Simulation summary

Within r2SCAN+rVV10, the etch step (*Si)2(*SiH)SiH + HBr(g) → (*Si)2SiHBr + *SiH2 (HBr breaking the Si-Si dimer bond) on Si(100) 2×1 with both atoms of every dimer bearing one H (1.18 nm² cell) is found to have a length of the new Si-Br bond in the product of 2.24 Å and a length of the new Si-H bond in the product of 1.48 Å. Within r2SCAN+rVV10//rev-vdW-DF2, Ni(cyclo[CCHCHCHCH]) adsorbed on Al/Ni-terminated NiAl(110) (remark: the same calculation in rev-vdW-DF2 missed its lab check) is found to have a formation energy (against Ni(s), CH4(g) and H2(g)) of 7.14 eV. Within r2SCAN+rVV10, wurtzite Al0.75Sc0.25N with Lu on 2.08% of the cation sites (stress-free, one quasi-random Al35Sc12LuN48 cell) is found to have a volume per cation site of 22.66 Å³, a c/a ratio of 1.551 and a mean internal parameter u of 0.3912. the gas-phase reaction HfI4 + HOSiH2OSiH2OH → Hf(OSiH2OSiH2OH)I3 + HI (path: proton relay through the neighboring OH; second reactant: a molecular model of a pair of neighbouring silanols; surface modeled: silica) was studied in PW6B95-D3(BJ)//ωB97X-D3(BJ) (remark: not checked against measurements; the direct proton transfer may be lower), where its transition-state enthalpy at 298 K (relative to the separated reactants, singlet path, step 1 of 2) equals -23.1 kJ/mol. Within HSE06 on r2SCAN+rVV10 geometries, cation-anion co-doped m-Hf0.5Zr0.5O2 (P21/c), V on 12.5% of cation sites, N on 6.25% of anion sites (stress-free, one quasi-random Hf14Zr14V4O60N4 cell) (remark: not checked against measurements) is found to have an energy relative to the polar Pca21 phase of -47.4 meV per formula unit. SiCl4 adsorbed on bare rutile GeO2(110) (coverage 0.93 per nm², reacted: split into SiCl3 (on O) and Cl (on Ge), 1 Si-Cl bond opened) was studied in HSE06-D3//r2SCAN+rVV10 (remark: not checked against measurements; depends on the slab's thickness; other products may be lower), where its reactive adsorption energy from the gas (negative if exothermic) equals -2.08 eV. NH3* → NH2* + H* on Co/Si-terminated CoSi(100) was studied in r2SCAN+rVV10//rev-vdW-DF2 (remark: the same calculation in rev-vdW-DF2 missed its lab check; the slab's lower magnetic state isn't used), where its activation barrier from the adsorbed reactant equals 1.23 eV and its energy of the transition state relative to the gas-phase reactant equals -0.15 eV. A complex of a P-for-Ge substitution and a vacancy on the Si sublattice (PGe–VSi) in zinc-blende Si0.5Ge0.5 (an ordered alloy, charge -1, spin 1, about C3v symmetry, nucleus: Si with 4 Ge at 2.40 to 2.41 Å, 6.23 Å from the atom with the most spin, mean of 6 alike) was studied in DD-PBE0 on HSE06 geometries (remark: the ground state is unsure; the isotropic part lacks core polarization), where its isotropic ²⁹Si hyperfine coupling a equals -5.17 MHz and its axial ²⁹Si hyperfine coupling b (A∥ = a + 2b) equals -1.17 MHz. Within optB88-vdW//rev-vdW-DF2, the reaction Ti(cyclo[CCHCHCHCH])(Cp)* → Ti(Cp)* + cyclo[CCHCHCHCH]* on Al-terminated Al3Ti(110) (remark: the same calculation in rev-vdW-DF2 missed its lab check) is found to have an activation barrier from the adsorbed reactant of 0.54 eV. Within PBEsol ΔSCF on r2SCAN+rVV10 geometries, an O atom (bonded to 3 Co of the surface) of the adsorbed product of the step MoO2Cl2 → MoOCl2* + O* on bare Co(0001) slab (coverage 1.19 per nm²) (remark: its lab check passed, but had no case like this; the product may have lower forms) is found to have a core-level O 1s binding energy (from the Fermi level, calibrated to one measured line) of 529.72 eV. a-InGaZnO (In:Ga:Zn = 2:1:2) with one O atom replaced by N (mean over sites) was studied in DD-PBE0 (remark: a learned potential made the glass; not checked against measurements, and a related check on crystals missed; a single hole may be bound too weakly), where its transition level below conduction band (+1/0) equals 0.96 eV, its transition level below conduction band (0/-1) equals 1.12 eV, its transition level above valence band (+1/0) equals 2.19 eV and its transition level above valence band (0/-1) equals 2.03 eV. Within HSE06, a Ga dangling bond back-bonded to three N atoms near the interface of SiO2 on the polar faces of Al0.25Ga0.75N (0.6 Å into the Al0.25Ga0.75N from interface 1, the metal face, (0001), of Al0.25Ga0.75N against SiO2) (remark: one site in one model; shallow levels aren't counted) is found to have a stable charge with the Fermi level at the VBM of Al0.25Ga0.75N of 1 e and a stable charge with the Fermi level at the CBM of Al0.25Ga0.75N of 0.00 e. An O atom (of a hydroxyl; neighbours Zn at 1.87 Å (which has 4 O), Zn at 1.93 Å (4 O); H at 0.989 Å; 0.99 Å from the defect) at interstitial H (charge +1; as a hydroxyl; nearest metals Zn at 2.4 Å, Zn at 2.5 Å, Zn at 2.7 Å, In at 3.1 Å and Ga at 3.4 Å) in low-density amorphous InGaZnO4 (5.53 g/cm³) (1 eV broadening, energy scale calibrated to ZnO's measured peak) was studied in LAK with a full core hole on r2SCAN geometries (remark: such values missed their lab check; a learned potential made the glass; includes a lasting rearrangement of the glass), where its onset of the O K-edge absorption (where the cross-section reaches 0.25 Mb) equals 532.96 eV, its centroid of the O K-edge absorption (over 528 to 548 eV) equals 539.78 eV, its peak energy of the O K-edge absorption (1st of 2 peaks) equals 535.6 eV and its peak energy of the O K-edge absorption (2nd of 2 peaks) equals 539.1 eV. Within optB88-vdW//rev-vdW-DF2, SiBr2I adsorbate on Mo3Si(110), Si-terminated (remark: the same calculation in rev-vdW-DF2 missed its lab check) is found to have a formation energy (against HBr(g), SiH4(g), HI(g) and H2(g)) of -4.25 eV. Within r2SCAN, an O vacancy near the a-Al2O3/ZnO(11-20) interface (3.8 Å into the ZnO from interface 1, total charge +1, reaction: H in the O vacancy → the vacancy + H on a nearby anion) (remark: one path at one site in one model; not checked against measurements) is found to have a forward barrier of 1.94 eV. The reaction HBr(g) → HBr(surface, split or whole) on rearranged bare monoclinic HfO2(001) after adsorption of 0.9 HBr/nm² (1.05 nm² cell) was studied in r2SCAN+rVV10 (remark: not checked against measurements), where its mean reaction energy (from zero up to this coverage) equals -2.96 eV. Within r2SCAN+rVV10//rev-vdW-DF2, the reaction Ti(CH3CH(CH3)OH)(CH3CH(CH3)O)(NH)* → Ti(CH3CH(CH3)O)(NH)* + CH3CH(CH3)OH* on N/Ti-terminated TiN(100) (remark: the same calculation in rev-vdW-DF2 missed its lab check) is found to have an activation barrier from the adsorbed reactant of 0.27 eV. gaseous SbOF3 (name: trifluorooxoantimony) was studied in ωB97X-D3(BJ), where its zero-point energy equals 0.250 eV, its lowest harmonic wavenumber equals 175 cm-1 and its highest harmonic wavenumber equals 903 cm-1. Within rev-vdW-DF2, the reaction cyclo[C(CH3)(O)CHCHCHCH]* → (MeCp)* + O* on Ir(211) is found to have a C-O distance in the transition state (breaking bond) of 2.09 Å, a magnitude of the transition state's imaginary frequency (rigid slab) of 321 cm-1, a net Bader charge on the adsorbate in the transition state of -0.66 e and a zero-point correction to the forward barrier of -0.07 eV. Mo(C6H6)2* → Mo(C6H6)* + C6H6* on Mo(110) with 1.1 C6H6/nm² preadsorbed (1.75 nm² cell) was studied in harmonic transition-state theory on rev-vdW-DF2 (remark: this method missed its lab check on clean surfaces' barriers; the barrier may be too high, as the path starts above the reactants' lowest state; a lower path, on which other bonds change too, may exist; the path may rise further; any barrier to entering the layer is left out; only an estimate, as no saddle converged; may be too fast, as any rise to the separated fragments isn't counted), where its log10 of the reaction probability per collision from the gas (300 °C, if the layer doesn't block it) equals -1.4. Within ωB97M(2)//PBE0-D3(BJ), the gas-phase reaction In(NEt2)3 + NH3 → In(NH2)(NEt2)2 + HNEt2 (remark: not checked against measurements; the saddle lies below the separated products; the reactants first form a complex; the barrier from the reactants' complex may be much higher) is found to have an activation enthalpy at 298 K (one step, from separated reactants) of -24.2 kJ/mol. the gas-phase abstraction pathway from Si(CH3)4 + OH to Si(CH2)(CH3)3 + H2O was studied in transition-state theory with Eckart tunneling on r2SCAN-D4//ωB97X-D3(BJ), where its log10 of the rate constant in cm³ molecule⁻¹ s⁻¹ (100 °C, high-pressure limit) equals -9.3, its log10 of the rate constant in cm³ molecule⁻¹ s⁻¹ (200 °C, high-pressure limit) equals -9.5, its log10 of the rate constant in cm³ molecule⁻¹ s⁻¹ (300 °C, high-pressure limit) equals -9.7 and its log10 of the rate constant in cm³ molecule⁻¹ s⁻¹ (400 °C, high-pressure limit) equals -10.0. Within harmonic transition-state theory on optB88-vdW//rev-vdW-DF2, the reaction cyclo[CCHCHCHCHCH]* + O* → cyclo[CCCHCHCHCH]* + OH* on Ru(10-11) (remark: the same calculation in rev-vdW-DF2 missed its lab check on barriers) is found to have a log10 of the forward rate constant in s⁻¹ (200 °C, per site at unit coverages) of -2.2, a log10 of the forward rate constant in s⁻¹ (300 °C, per site at unit coverages) of 0.5, a log10 of the forward rate constant in s⁻¹ (400 °C, per site at unit coverages) of 2.5 and a log10 of the backward rate constant in s⁻¹ (300 °C, per site at unit coverages) of 3.4. V-O bond breaking by OH⁻(aq) in V2O5 modeled as a VO(OH)2-OVO(OH)2 cluster (3 further explicit waters, etchant at 1 mol/L, hydrolysis) was studied in ωB97M-V/SMD//B3LYP-D4 (remark: this method missed its lab check; the metal has fewer neighbors than in many solids, so may react far more easily than its film; the metal may hold too few waters; ωB97M-V's barriers on metals are below measured ones; forms with a further bridge, which can be much lower, were left out), where its gas-phase electronic part of the Gibbs energy barrier at 25 °C equals 54.4 kJ/mol, its continuum solvation part of the Gibbs energy barrier at 25 °C equals -3.3 kJ/mol, its zero-point part of the Gibbs energy barrier at 25 °C equals -7.0 kJ/mol, its thermal enthalpy part of the Gibbs energy barrier at 25 °C equals 1.4 kJ/mol and its entropic (-TΔS) part of the Gibbs energy barrier at 25 °C equals -5.5 kJ/mol.